Task: estimate the PBE+D3 result for spinel ZnCr2O4.
Answer: local spin moment on Cr 2.32 μB

Task: estimate the rev-vdW-DF2 result for fluorite-type SrCl2 (remark: without LO-TO splitting).
Answer: maximum zone-center phonon frequency (no LO-TO splitting) 184 1/cm